Simulation summary

Zr$_2$S$_3$ (zirconium sulfide) (R$\bar{3}$), (11$\bar{2}$0) surface, thickness t = 9.2 Å; DFT-PBEsol; work function: 4.7 eV